DFT results

| Compound | Symmetry | Functional | Result |
|---|---|---|---|
| MnSiAs2O6 | P-1 | r2SCAN+U | theoretical bandgap 3.8 eV |
| NaBiS2 (sodium bismuth disulfide) | Ccc2 | r2SCAN | bulk modulus K 39 GPa |
| NaAlSiTeSe2S | P1 | r2SCAN+rVV10 | shear modulus of elasticity 12 GPa; E 29 GPa |
| Mn6LiGe6 | P6/mmm | r2SCAN | bulk modulus K 125 GPa |